Simulation summary

[transition-state theory on r2SCAN+rVV10] non-crystalline HfO2 with 6.7 surface OH groups per square nanometer, reaction O-H* + HfCpCl3 → O-Hf(C5H5)Cl2* + HCl (HfCpCl3 = trichloro(cyclopentadienyl)hafnium) at a full inhibitor layer of acetylacetone (enol) (bound by Hacac + OH* → C5H7O2* + H2O; 3.3 per nm²), 1.19 nm² slab cell, gas phase at 10 Pa (remark: not checked against measurements; a surface atom is drawn up, over an unknown barrier; an unconfirmed saddle; one patch of a glass that a learned potential made; with estimated vibrations): log10 of the net rate per site in s⁻¹ at 150 °C, for this reaction in the absence of competing ones = -23.0, log10 of the net rate per site in s⁻¹ at 250 °C, for this reaction in the absence of competing ones = -19.2, log10 of the net rate per site in s⁻¹ at 350 °C, for this reaction in the absence of competing ones = -16.5
[transition-state theory on optB88-vdW//r2SCAN+rVV10] amorphous SiO2 with 4.1 OH per nm², reaction O-H* + Ru(tmm)(CO)3 → O-Ru(CO)3(tmm·H)* (Ru(tmm)(CO)3 = tricarbonyl(trimethylenemethane)ruthenium) at a full inhibitor layer of phenylphosphonic acid (bound by PhPO3H2 + OH* → PC6H6O3* + H2O; 3.4 per nm²), less one molecule per cell,, 1.45 nm² cell, gas at 10 Pa (remark: not checked against measurements; one patch of a glass that a learned potential made; the product can fall back, so it assumes a further step that takes 1 s; the slab has a lower form; with estimated vibrations): log10 of the net rate per site in s⁻¹ at 150 °C, for this reaction in the absence of competing ones = -13.5, log10 of the net rate per site in s⁻¹ at 250 °C, for this reaction in the absence of competing ones = -13.7, log10 of the net rate per site in s⁻¹ at 350 °C, for this reaction in the absence of competing ones = -13.8
[transition-state theory on r2SCAN+rVV10] W(110) surface covered by half a monolayer of oxygen on triply coordinated sites in a (2×1) pattern, reaction Ru(tmm)(CO)3 → Ru(CO)3* + tmm* (Ru(tmm)(CO)3 = tricarbonyl(trimethylenemethane)ruthenium), 1.13 nm² slab cell, gas phase at 10 Pa (remark: this method missed its lab check on sticking probabilities; a bond of the adsorbed molecule is much longer than in the gas; a lower, reacted state exists; a structure isn't fully relaxed; the saddle covers only part of the step; the saddle may be that of another motion; with estimated vibrations): log10 of the net rate per site in s⁻¹ at 150 °C, for this reaction in the absence of competing ones = -3.3, log10 of the net rate per site in s⁻¹ at 250 °C, for this reaction in the absence of competing ones = -3.2, log10 of the net rate per site in s⁻¹ at 350 °C, for this reaction in the absence of competing ones = -3.0, log10 of the net rate per site in s⁻¹ at 450 °C, for this reaction in the absence of competing ones = -3.0
[transition-state theory on rev-vdW-DF2//r2SCAN+rVV10] clean (0001) facet of Ru, reaction Co(CO)3(NO) → Co(CO)3* + NO*, 1.01 nm² slab cell, gas phase at 10 Pa (remark: this method missed its lab check on sticking probabilities; the product can fall back, so it assumes a further step that takes 1 s; the saddle may be that of another motion): log10 of the net rate per site in s⁻¹ at 150 °C, for this reaction in the absence of competing ones = 1.5, log10 of the net rate per site in s⁻¹ at 250 °C, for this reaction in the absence of competing ones = 1.2, log10 of the net rate per site in s⁻¹ at 350 °C, for this reaction in the absence of competing ones = 1.0, log10 of the net rate per site in s⁻¹ at 450 °C, for this reaction in the absence of competing ones = 0.9
[transition-state theory on optB88-vdW//r2SCAN+rVV10] pristine TiN(100), reaction Mo(CO)6 → Mo(CO)5* + CO*, 1.16 nm² slab cell, gas phase at 10 Pa (remark: r2SCAN+rVV10 missed its lab check on sticking probabilities; a higher saddle may lie on the way; an unconfirmed saddle; the product can fall back, so it assumes a further step that takes 1 s): log10 of the net rate per site in s⁻¹ at 150 °C, for this reaction in the absence of competing ones = 4.2, log10 of the net rate per site in s⁻¹ at 250 °C, for this reaction in the absence of competing ones = 3.9, log10 of the net rate per site in s⁻¹ at 350 °C, for this reaction in the absence of competing ones = 1.1, log10 of the net rate per site in s⁻¹ at 450 °C, for this reaction in the absence of competing ones = -1.2
[transition-state theory on rev-vdW-DF2//r2SCAN+rVV10] clean (111) facet of Cu, reaction TiBr4 → TiBr3* + Br* at a full inhibitor layer of butanethiol (bound by BuSH → C4H9S* + ½ H2; 6.1 per nm²), 1.48 nm² slab cell, gas phase at 10 Pa (remark: not checked against measurements; a product has no bond to the surface, and might desorb; an inhibitor lifts off the surface, over an unknown barrier; from a constrained structure, not a true saddle; includes a rearrangement of the surface; the inhibitors move aside, over an unknown barrier; the top may be a constrained point on the way into the layer; with estimated vibrations): log10 of the net rate per site in s⁻¹ at 250 °C, for this reaction in the absence of competing ones = -20.7, log10 of the net rate per site in s⁻¹ at 400 °C, for this reaction in the absence of competing ones = -16.3, log10 of the net rate per site in s⁻¹ at 550 °C, for this reaction in the absence of competing ones = -13.4